First-principles data

## ThTlAuSeS2 (space group Cmcm)
GGA-PBEsol results
remark: doubtful
me*: 0.50 m_0